Computed values

Within r2SCAN+rVV10, an adsorbed Ru monomer on compressively strained Ir(111) (1.5%, biaxial) is found to have a nearest-neighbor Ir distance at the saddle point of the minimum-barrier hop of 2.42 Å, a perpendicular height at the transition state for the most favourable hop, referenced to the clean surface's highest atom of 1.99 Å, a Bader charge at the saddle point for the most favorable hop of 0.37 e and an absolute value of the Hirshfeld-projected spin moment on the adatom, easiest-hop TS of 2.46 μ_B.